First-principles data

Zn5Pd4Ir [P4/mmm] by r2SCAN → ratio of absorption cross-section to particle volume for a small sphere suspended in water at wavelengths of 400 to 700 nm 23 μm²/μm³, ratio of absorption cross-section to particle volume for a small sphere suspended in water at wavelengths of 700 to 1350 nm 5.5 μm²/μm³